## trigonal ZnGeSb (P3̄m1, No. 164)
HSE06 results
density of states within about 0.2 eV of the Fermi level: 0.141 states/eV per atom
elastic constant C11: 103.0 GPa
elastic constant C12: 53.37 GPa
elastic constant C13: 2.47 GPa
elastic constant C33: 31.21 GPa
elastic constant C44: -19.61 GPa

## rhombohedral Ga₂InB₂Sb₅ (R3m, No. 160)
HSE12s results
remark: doubtful
calculated smallest direct gap: 0.286 eV

## cubic PbAlCa₆O₂ (Fm3̄m, No. 225)
LAK results
remark: doubtful: it includes the strain energy of another functional's geometry
formation energy: -1.5 eV/atom

## tetragonal CdLi₂I₄ (P4̄2m, No. 111), under biaxial strain of +2.4% in the (001) plane
PBEsol results
lowest optical phonon at the zone centre (negative if imaginary): 35.49 cm⁻¹
mean electronic relative permittivity: 3.824
long-wavelength refractive index (mean over directions): 1.955
birefringence (extraordinary less ordinary index): -0.009

## tetragonal WZrGeSi₃ (P4mm, No. 99), at the lattice parameters of TaWGeSi₃
PBEsol results
phonon-limited resistivity at 300 K: 22 μΩ cm

## CsLiTeBr5Cl (P1)
r2SCAN results
formation energy: -1.2 eV/atom

## tetragonal SnGe₄C (I4̄m2, No. 119), at a pressure of 1 GPa
LDA results
volume: 19 Å³/atom

## trigonal Ni₂LaMgP₂ (P3̄m1, No. 164), under biaxial strain of -1% in the (112̄0) plane
r2SCAN results
density of states within about 0.2 eV of the Fermi level: 0.463 states/eV per atom
energy relative to the unstrained cell: 2.085 meV/atom
mean in-plane stress, positive in tension: -2.168 GPa

## trigonal VCa₂I₆ (P3̄1m, No. 162)
HSE06+D3 results
calculated band gap: 4.0 eV

## orthorhombic PtAg₅Y₂P₂ (Fmm2, No. 42)
PET-MAD-S 1.6 (machine-learned potential) results
transverse speed of sound in a polycrystal: 2.055 km/s
elastic Debye temperature: 254.6 K

## triclinic GaPO₂Se₂ (P1, No. 1)
r2SCAN results
hole mass (harmonic mean over directions): 1.003 m_e

## tetragonal Zr₄TeSe₃ (I4mm, No. 107)
r2SCAN+D3(BJ) results
volume: 22 Å³/atom

## tetragonal PbAgSeF (P4/nmm, No. 129), -1.5% (001) biaxial strain, out-of-plane dimension fixed
HISS results
calculated smallest direct gap: 2.792 eV

## tetragonal Al₄GaN₅ (I4/m, No. 87), at a pressure of 16 GPa
PBEsol results
remark: without LO-TO splitting
highest zone-center phonon frequency: 741 cm-1

## rhombohedral Ga₂NP (R3m, No. 160)
BEEF-vdW results
lowest optical phonon at the zone centre (negative if imaginary): 54.22 cm⁻¹

## Mg4ZnO5 (I4/mmm), +1.2% biaxial strain in the (001) plane
r2SCAN results
strain normal to the (001) plane: -0.823 %